{"formula": "Co3La2", "sg": "#64", "case": "under biaxial strain of +1% in the (001) plane", "xc": "GGA-PBEsol", "longest La bond length in the first coordination shell [Å]": 3.635, "out-of-plane strain ε_⊥ for the (001) orientation [%]": -1.802}
{"formula": "LaYSiGeO7", "sg": "#1", "xc": "GGA-PBEsol", "longest La bond length in the first coordination shell [Å]": 2.586}
{"formula": "CuLaSrO4", "sg": "#65", "case": "under biaxial strain of -0.8% in the (001) plane", "xc": "r²SCAN", "longest La bond length in the first coordination shell [Å]": 2.736, "out-of-plane strain ε_⊥ for the (001) orientation [%]": 0.753}
{"formula": "LaYO3", "sg": "P3m1", "case": "+1.5% uniaxial strain along [0001]", "xc": "GGA-PBEsol", "remark": "doubtful", "longest La bond length in the first coordination shell [Å]": 2.594}